First-principles data

Formula  System  Method  Remark  Base-10 logarithm of the barrier-crossing rate constant in s⁻¹ at 100 °C  Base-10 logarithm of the barrier-crossing rate constant in s⁻¹ at 200 °C  Base-10 logarithm of the barrier-crossing rate constant in s⁻¹ at 300 °C  Base-10 logarithm of the barrier-crossing rate constant in s⁻¹ at 400 °C
amorphous SiO2 with 4.1 OH groups per square nanometer  reaction O-H* + O-Cu(hfac)* → (O)2Cu* + Hhfac (later ligand exchange; following O-H* + Cu(hfac)2 → O-Cu(hfac)* + Hhfac; the grafted Cu is bonded to one O and one OH of the surface), surface supercell of 1.45 nm²  transition-state theory on rev-vdW-DF2//r2SCAN+rVV10  r2SCAN+rVV10 missed its lab check on barriers; a higher saddle may lie on the way; a lower path may exist; may be largely strain; one patch of a glass that a learned potential made; the products lie above the transition state  -5.7  -1.8  0.7  2.5